Calculated properties

When V_Pd^× in Y-Pd-Al compound Y2Pd2Al (space group No. 127) (supercell of 30 atoms) is calculated with TASK, the density of states within about 0.4 eV of the Fermi level is 0.540 states/eV per atom.
We ran DFT (r2SCAN) on lead germanide (PbGe3) (space group No. 122) and found that its density is 6.552 g/cm³, its mean distance to the nearest neighbour is 2.541 Å, its lattice constant a is 6.018 Å, its lattice constant c is 11.90 Å and its mean distance from Pb to its 4 nearest neighbours is 2.724 Å.
When the (100) surface plane of lanthanum palladium nickel germanide (LaPdNiGe2) (space group No. 129) (4.2 Å slab) is calculated with SevenNet-l3i5 (machine-learned potential), the surface energy is 0.93 J/m2.
When La_Ti (14-fold site) in Ti-Ni compound Ti2Ni (space group No. 227) (sublattice concentration 1/16) is calculated with DFT (r2SCAN), the density of states within about 0.4 eV of the Fermi level is 1.358 states/eV per atom.
We ran r2SCAN+SOC on Ga3PAs2 (space group No. 36) (remark: doubtful: it includes the strain energy of another functional's geometry) and found that its formation energy is -0.46 eV/atom.
We ran hybrid DFT (HSE06) on hafnium rhodium germanide (HfRhGe) (space group No. 157) and found that its density of states within about 0.4 eV of the Fermi level is 0.387 states/eV per atom.
We ran DFT-PBEsol on the (001) surface of KInSe (space group Cmcm) (13.0 Å film) and found that its ionization energy is 3.51 eV.
We ran DFT (r2SCAN) on I_i^× in cesium lithium chromium iodide (Cs2LiCrI6) (space group No. 164) (supercell of 30 atoms) and found that its largest shift of a host atom is 2.192 Å.
When the (001) surface of AgBS2 (space group C2/c) (4.6 Å film) is calculated with hybrid DFT (HSE06), the theoretical band gap is 3.82 eV.
When Sn3Ge3Cl16 (space group No. 1) is calculated with DFT (r2SCAN), the mean electron effective mass is 1.65 m_e.
When Os_Fe in Ti-Nb-Fe compound TiNbFe4 (space group No. 216) (sublattice concentration 1/16) is calculated with DFT (LDA) (remark: doubtful: it includes the strain energy of another functional's geometry), the substitution energy is 0.08 eV.
We ran r2SCAN+SOC on Y_Ag^× in Y-Pt-Ag compound Y5Pt2Ag (space group No. 140) (supercell of 32 atoms) and found that its density of states within about 0.4 eV of the Fermi level is 0.952 states/eV per atom.
We ran DFT (r2SCAN) on Nb_Ti (next to 1 Pd and 13 Ti) in Ti-Pd compound Ti4Pd (space group No. 139) (sublattice concentration 1/20) and found that its lattice constant a is 3.131 Å, its lattice constant c is 16.79 Å, its mean distance from the doped site to its 14 nearest neighbours is 3.012 Å and its change in volume per atom is -0.037 %.
We ran hybrid DFT (HSE06) on the (110) surface of Nb5Cu (space group P4/mmm) (9.3 Å film) and found that its density of states within about 0.2 eV of the Fermi level is 0.700 states/eV per atom.
When H_i^× in rhodium bismuth sulfide (Rh3Bi2S2) (space group No. 199) (28-atom supercell, referenced to the pure elements) is calculated with DFT-PBEsol, the formation energy is 0.47 eV.
We ran HSE03 on the (10-10) surface plane of yttrium manganese aluminum silicide (Y3MnAl3Si2) (space group No. 189) (17.7 Å slab) (remark: not the ground state; doubtful: it includes the strain energy of another functional's geometry) and found that its surface energy is 1.36 J/m2.
When the (100) surface plane of V-W compound VW8 (space group No. 139) (9.4 Å slab) is calculated with hybrid DFT (HSE06), the density of states within about 0.2 eV of the Fermi level is 0.556 states/eV per atom.
When Ba3Sr4 (space group I4/mmm) is calculated with vdW-DF3-opt2, the density of states within about 0.4 eV of the Fermi level is 1.471 states/eV per atom.
We ran SevenNet-l3i5 (machine-learned potential) on the (110) surface plane of yttrium copper oxide (Y2CuO4) (space group No. 64) (9.8 Å slab) and found that its surface energy is 1.36 J/m2.
When the (100) surface of Ni2HfGe2 (space group P4/nmm) (5.6 Å film) is calculated with hybrid DFT (HSE06), the work function is 4.35 eV.
When tantalum iron germanide (TaFeGe) (space group No. 186) is calculated with r2SCAN+rVV10, the density of states within about 0.4 eV of the Fermi level is 0.427 states/eV per atom, the spin polarisation near the Fermi level is -35.29 % and the largest spin moment on one atom is 1.846 μB.
When a neutral P vacancy (site 1 of 4) in Al4P3As (space group Amm2) (32-atom cell) is calculated with r2SCAN+D4, the largest spin moment on one atom is 0.069 μB.
When the (001) surface plane of Mg-Rh-Au compound Mg8Rh2Au (space group No. 12) (6.2 Å slab) is calculated with hybrid DFT (HSE06), the theoretical band gap is 0.00 eV.
We ran hybrid DFT (HSE06) on the (010) surface plane of Pt-Ag compound PtAg3 (space group No. 12) (7.1 Å slab) (remark: doubtful: it includes the strain energy of another functional's geometry) and found that its surface energy is 1.08 J/m2.
We ran HSE12s on HfPtPd2 (space group I4/mmm) and found that its theoretical band gap is 0.00 eV.
When calcium yttrium oxide (CaY2O4) (space group No. 227) is calculated with hybrid DFT (HSE06), the longitudinal speed of sound in a polycrystal is 6.677 km/s, the transverse speed of sound in a polycrystal is 3.488 km/s and the elastic Debye temperature is 463.6 K.
When Hf substituting for Ca in CaPtAl (space group P4/nmm) (1 in 8) is calculated with AM05 (remark: doubtful: it includes the strain energy of another functional's geometry), the substitution energy is 0.68 eV.
When the (10-11) surface plane of palladium telluride (Pd3Te4) (space group No. 166) (10.5 Å slab) is calculated with DFT (LDA), the theoretical band gap is 0.00 eV. In experiments on bulk Pd1.5Te2 (alloy), the band gap is 0 eV (a metal, no gap).
When the (0001) surface plane of Co-Pt-Al compound CoPt2Al4 (space group No. 166) (6.8 Å slab) is calculated with DFT-PBEsol, the surface energy is 1.55 J/m2.
When a Zn5Se3Te2(11-20) slab (space group No. 160) (8.2 Å slab) is calculated with r2SCAN+SOC (remark: doubtful: it includes the strain energy of another functional's geometry), the surface energy is 0.31 J/m2.
We ran DFT (r2SCAN) on the (10-10) surface plane of W-Pt compound WPt5 (space group No. 155) (8.3 Å slab) and found that its surface energy is 2.18 J/m2.
We ran DFT-PBEsol on Y_Ca in calcium titanium fluoride (CaTiF6) (space group No. 12) (sublattice concentration 1/4) and found that its net spin moment of the cell is 1 μB and its largest spin moment on one atom is 0.258 μB.